Formula	Case	Functional	Remark	Hf 4f7/2 binding energy (referenced to the vacuum level of the adsorbate-free surface, calibrated to one measured line) [eV]
hydroxylated m-HfO2(-111) slab with 2.3 singly coordinated and 2.3 bridge-bonded OH groups per nm² of surface	surface Hf atom (bonded to 7 O, and to N of the adsorbate; 1.8 Å below the adsorbate-free surface's top heavy atom) beside intact adsorbed NH, coverage 0.76 per nm²	PBEsol ΔSCF on r²SCAN+rVV10 geometries	its lab check passed, but had no case like this; its calibration, in a metal, may not carry over; less sure for a transition metal in a compound	21.07